Computed values

We ran r2SCAN-L on PdSnTeSe₃ [P2₁, no. 4] (+2% uniaxial strain along [010]) (remark: doubtful: the gap is so narrow that the bands may be crossed or inverted) and found that its calculated energy band gap is 0.07 eV.
When CdPb₄Se₃Te₂ [Cm, no. 8] (on the lattice of CdHg4Se3Te2) is calculated with HISS, the calculated energy band gap is 0.98 eV.
We ran HSE06 on InAlAs₂ [P3m1, no. 156] and found that its calculated energy band gap is 1.37 eV.
When PbSiCl₆ [Fm3̄m, no. 225] is calculated with HSE06, the calculated energy band gap is 2.97 eV.
We ran HSE06+D3(BJ) on Pt₅SSe₈Te [P3m1, no. 156] and found that its calculated energy band gap is 0.00 eV.
When Fr₃HI₂ [P3̄m1, no. 164] is calculated with HSEsol, the calculated energy band gap is 3.46 eV.
We ran r2SCAN on Sr2Cu2MgO2Se2 [I4/mmm] (at 4 GPa) and found that its calculated energy band gap is 1.99 eV.
We ran HSE06 on Li₅PS [P4/mmm, no. 123] and found that its calculated energy band gap is 2.13 eV.
When Mn₁₆SnGe [C2/m, no. 12] is calculated with HSE06, the calculated energy band gap is 0.00 eV.
When Ta₆NiPt [Pm3̄, no. 200] is calculated with HISS+SOC, the calculated energy band gap is 0.00 eV.
When Mg₂Ge₂P₃As [C2, no. 5] is calculated with HSE06, the calculated energy band gap is 2.03 eV.
When NiSbSn [R-3m] (-1% biaxial strain in the (0001) plane) is calculated with r2SCAN, the calculated energy band gap is 0.00 eV.